Simulation summary

DFT (r2SCAN) run on TiVO₄ (Pc, #7) finished: mean density of states in a window of roughly ±0.4 eV centred on EF = 0.289 states/eV per atom, spin polarization near EF = 99.58 %, largest atomic spin magnetic moment = 0.793 μB
DFT-LDA run on Ti₅NiBPb₂ (Amm2, #38) finished: mean density of states in a window of roughly ±0.4 eV centred on EF = 1.107 states/eV per atom, largest atomic spin magnetic moment = 0.000 μB
DFT (PBEsol) run on TaC (tantalum(IV) carbide) (P6₃mc, #186) finished: mean density of states in a window of roughly ±0.4 eV centred on EF = 0.367 states/eV per atom
DFT (PBE) run on Cu₂MnGaTe₄ (I4̄, #82), Cd-on-Ga substitution, 1 in every 4 substituted finished: mean density of states in a window of roughly ±0.4 eV centred on EF = 0.344 states/eV per atom, spin polarization near EF = 66.53 %, net spin magnetic moment per cell = 15.03 μB, largest atomic spin magnetic moment = 3.746 μB
DFT (r2SCAN) run on Fe₂CoNi (P4/mmm, #123), Ga-on-Co substitution, 25% Ga substitution finished: mean density of states in a window of roughly ±0.4 eV centred on EF = 0.730 states/eV per atom, spin polarization near EF = -59.26 %, net spin magnetic moment per cell = 28.84 μB, largest atomic spin magnetic moment = 2.775 μB
rSCAN run on Nb₂MoSi₆ (C222, #21) finished: mean density of states in a window of roughly ±0.4 eV centred on EF = 0.295 states/eV per atom
DFT (PBE) run on In₄NP₂Sb (P4̄m2, #115), As-on-P substitution, 1 in every 8 substituted (remark: doubtful) finished: mean density of states in a window of roughly ±0.4 eV centred on EF = 0.136 states/eV per atom
PBE+SOC run on Ta3Ga2 (P4/mbm), Si substituting for Ga, 25% Si finished: mean density of states in a window of roughly ±0.4 eV centred on EF = 0.310 states/eV per atom
DFT (r2SCAN) run on Ta₃B₄ (Immm, #71), C-on-B substitution (9-fold site), 1 in every 20 substituted finished: mean density of states in a window of roughly ±0.4 eV centred on EF = 0.271 states/eV per atom
rVV10 run on Sn₃CuO₄ (P4mm, #99), Al-on-Cu substitution, 1 in every 4 substituted finished: mean density of states in a window of roughly ±0.4 eV centred on EF = 0.150 states/eV per atom
DFT (PBEsol) run on Ba2TiTaO6 (P4/mmm), neutral Ba vacancy, 30-atom cell finished: mean density of states in a window of roughly ±0.4 eV centred on EF = 0.132 states/eV per atom
MS2 run on TaWSSe₃ (P3m1, #156), neutral S-on-W antisite, 24-atom supercell finished: mean density of states in a window of roughly ±0.4 eV centred on EF = 0.540 states/eV per atom
DFT-LDA run on Ge₄Si₃C (R3m, #160), neutral Ge vacancy (site 4 of 4), 32-atom supercell finished: mean density of states in a window of roughly ±0.4 eV centred on EF = 0.192 states/eV per atom
RPBE run on SnSi₂Ge₃ (P3m1, #156), neutral Sn interstitial, 24-atom supercell finished: mean density of states in a window of roughly ±0.4 eV centred on EF = 0.271 states/eV per atom
DFT-LDA run on TiRu₃O₈ (R3̄, #148), neutral O vacancy (next to 3 Ru), 24-atom supercell finished: mean density of states in a window of roughly ±0.4 eV centred on EF = 0.729 states/eV per atom
DFT (PBEsol) run on delta-molybdenum mononitride (P6₃mc, #186), Ti-on-Mo substitution (site 1 of 2), 1 in every 16 substituted finished: mean density of states in a window of roughly ±0.4 eV centred on EF = 0.416 states/eV per atom
DFT (PBEsol) run on LaMn₂Ge₂ (I4/mmm, #139), As-on-Ge substitution, 1 in every 10 substituted finished: mean density of states in a window of roughly ±0.4 eV centred on EF = 0.663 states/eV per atom, spin polarization near EF = -20.45 %, net spin magnetic moment per cell = 18.65 μB, largest atomic spin magnetic moment = 1.955 μB
DFT (PBE) run on SrCu₂Ge₂ (I4/mmm, #139), neutral Cu vacancy, 25-atom supercell finished: mean density of states in a window of roughly ±0.4 eV centred on EF = 0.368 states/eV per atom
DFT (r2SCAN) run on WS₂O (P4/mmm, #123) finished: mean density of states in a window of roughly ±0.4 eV centred on EF = 0.284 states/eV per atom
DFT (PBEsol) run on Ir₃SnO₈ (P2/m, #10), neutral interstitial N, 24-atom supercell finished: mean density of states in a window of roughly ±0.4 eV centred on EF = 0.353 states/eV per atom
DFT (PBEsol) run on CaF2-type nickel disilicide finished: mean density of states in a window of roughly ±0.4 eV centred on EF = 0.284 states/eV per atom
MS2 run on NbV (Pm3̄m, #221) finished: mean density of states in a window of roughly ±0.4 eV centred on EF = 1.601 states/eV per atom, intraband plasma frequency ωp (isotropic average) = 8.184 eV, (ρλ)_avg over directions = 3.704 10⁻¹⁶ Ω m²
DFT (PBEsol) run on CoAl (cobalt monoaluminide) (P6₃/mmc, #194), (101̄0) facet, d_slab = 9.3 Å (remark: doubtful: the cells may differ in a second way, such as a distortion that only some of them made, so their differences needn't come from the stated change) finished: mean density of states in a window of roughly ±0.4 eV centred on EF = 0.922 states/eV per atom, spin polarization near EF = -21.07 %, largest atomic spin magnetic moment = 0.576 μB
DFT (PBEsol) run on Ni₆TlAlN₂ (P4/mmm, #123), neutral Al vacancy, 40-atom supercell finished: mean density of states in a window of roughly ±0.4 eV centred on EF = 0.607 states/eV per atom